[DFT-HSE06] LiGaRh4O8 in F-43m: calculated band-gap energy = 2.68 eV